Simulation summary

crystal & system & functional & remark & transition level above valence band of 4H-SiC (0/-1) [eV] & transition level above valence band of 4H-SiC (-1/-2) [eV] \\
\hline
a C vacancy with added 2 H near the interface of SiO2 on the polar faces of 4H-SiC & 3.8 Å into the 4H-SiC from interface 1, the Si face, (0001), of 4H-SiC against SiO2 & DFT-r2SCAN & one site in one model; a metastable level in HSE06; the same calculation in HSE06 missed its lab check & 2.48 & 2.53 \\